| Crystal | System | Functional | Calculated band gap E_g [eV] |
|---|---|---|---|
| gallium telluride (GaTe) | sheet, in the GaSe lattice | GGA-PBE | 0.7 |